Calculated properties

Ag3Zn in Pm-3m, no. 221, lattice fixed to that of Ag3Hg
functional: HSE06 hybrid DFT
density of electronic states g(E) within roughly 0.2 eV on either side of the Fermi level: 0.237 states/eV per atom
average Fermi velocity: 14.79 10⁵ m/s

CrRh4 in I4/m, no. 87
functional: rSCAN
density of electronic states g(E) within roughly 0.2 eV on either side of the Fermi level: 0.965 states/eV per atom
spin polarization around the Fermi energy: 24.20 %
maximum site-projected spin moment: 2.910 μ_B

AlB4NP4 in R3m, no. 160
functional: HISS
density of electronic states g(E) within roughly 0.2 eV on either side of the Fermi level: 0.071 states/eV per atom

Hf5Cd4Al in P4/mmm
functional: r2SCAN meta-GGA
density of electronic states g(E) within roughly 0.2 eV on either side of the Fermi level: 0.828 states/eV per atom